Simulation summary

Compound & Symmetry & System & Method & Remark & Result \\
\hline
orthorhombic Ag5 Al1 La6 & No. 65 & - & hybrid DFT (HSE06) & - & average DOS within approximately ±0.4 eV of the Fermi level 0.771 states/eV per atom \\
NaZr2TiF11 & C2/m & neutral F vacancy (site 2 of 5), 30-atom cell & HSEsol & - & calculated largest E$_g$ near the Fermi energy 5.829 eV; calculated occupied-unoccupied gap 1.014 eV; M$_{tot}$ per cell 3 Bohr magnetons; largest atomic spin magnetic moment 1.660 Bohr magnetons \\
tetragonal Al1 Cu2 In1 S4 & No. 121 & (100) facet, d$_{slab}$ = 13.5 Å & hybrid DFT (HSE06) & - & E$_{vac}$ − E$_{CBM}$ 3.74 eV \\
SrAg2AlSe4 & I222 & (001) surface, 11.7 Å film & SG4 & - & electron work function 5.50 eV \\
Mg3BN3 & P63/m & (0001) surface, 6.7 Å film & WC & doubtful: it includes the strain energy of another functional's geometry & surface energy σ 0.74 J/m² \\
orthorhombic Cu3 Ga1 Ge4 Y2 & No. 21 & - & HSE12 & - & average DOS within approximately ±0.4 eV of the Fermi level 0.134 states/eV per atom \\
TiNb3Al12 & Im-3m & - & OFR2 & - & V/N 15.5 Å³ per atom \\
WMo3S4Se4 & P-6m2 & neutral Se-on-Mo antisite (next to 6 S), 36-atom cell & DD-PBE0 & doubtful & M$_{tot}$ per cell 0.500 Bohr magnetons; largest atomic spin magnetic moment 0.177 Bohr magnetons \\